First-principles data

1T-niobium ditelluride by rev-vdW-DF2 -> near-Fermi-level density of states (DOS, window half-width ≈ 0.2 eV) 0.690 states/eV per atom, mean Fermi velocity ⟨vF⟩ 4.292 10⁵ m/s
ordered Sr₀.₅Ca₀.₅PbTe₂ (space group Imma), Imma atomic arrangement with 46% mixed pairs by HSE06 -> formation energy -1.15 eV/atom
Ba₂AgSbO₆ (space group I4/m), uniaxial [001] strain of +2.4%, laterally clamped by revTPSS (remark: doubtful) -> hole conductivity effective mass (directional harmonic mean) 2.613 m_e
Pb₂CdSnSe₄ (space group R3m) by SCAN (remark: doubtful: it includes the strain energy of another functional's geometry) -> formation energy -0.53 eV/atom